Computed values

Crystal, Symmetry, Functional, Result
rhombohedral Rh7 Sr3 Zn2, R-3m, r2SCAN meta-GGA, reflectance (450 nm) 60 %; reflectance (550 nm) 65 %; reflectance (633 nm) 68 %; reflectance (650 nm) 68 %
hexagonal Nb1 Sn2 Ta1 Te4, P-6m2, r2SCAN+rVV10, interband ε2 (3 eV) 12; interband ε2 (5 eV) 11